Calculated properties

Crystal & Space group & Case & Method & Remark & Electron effective mass [m_e] \\
\hline
MgHgPb$_{2}$P$_{4}$ & I-4 & - & HSE06 & - & 0.03 \\
Al$_{4}$Se$_{4}$TeS & Pmm2 & - & r2SCAN & doubtful & 0.50 \\
PbHg$_{2}$MgTe$_{4}$ & R3m & - & r2SCAN & - & 0.11 \\
ordered Mo$_{0.5}$W$_{0.5}$O$_{3}$ & P4mm & uniaxial [110] strain of -2.4%, laterally clamped & rev-vdW-DF2 & doubtful: the gap is so narrow that the bands may be inverted & 0.34 \\
RbYIn$_{2}$I$_{6}$ & R3 & - & r²SCAN-L & doubtful & 1.94 \\
Sr$_{2}$CdZnO$_{2}$Se$_{2}$ & P3m1 & - & HSE06 & - & 0.22 \\
ZnCN$_{2}$ & R-3m & - & r2SCAN & - & 0.67 \\
α-NiMoO$_{4}$ & C2/m & +0.8% (001) biaxial strain & HISS & - & 3.62 \\
NaLaSn$_{2}$O$_{6}$ & P4/mmm & - & PBEsol & - & 0.22 \\
SrAg$_{2}$S$_{2}$ & I4/mmm & - & PBEsol+D3 & - & 0.15 \\
MgNb2S4 & Pnnm & - & PBEsol & doubtful & 0.54 \\
K$_{2}$NaGeOF$_{5}$ & I4mm & +2.25% (110) biaxial strain & r2SCAN & - & 0.58 \\
CoGa$_{2}$SSe$_{3}$ & P1 & - & TASK & not the ground state; doubtful & 1.97 \\
Mg$_{5}$HgS$_{4}$Se$_{2}$ & P3m1 & -3% (11-20) biaxial strain & PBEsol & - & 0.20 \\
CO & Pnma & - & HSE06+D3 & - & 1.43 \\
KNbO$_{3}$ & P4mm & +1.8% [110]/[001] shear strain & r2SCAN & doubtful: the cells may differ in a second way, such as a distortion that only some of them made, so their differences needn't come from the stated change & 0.54 \\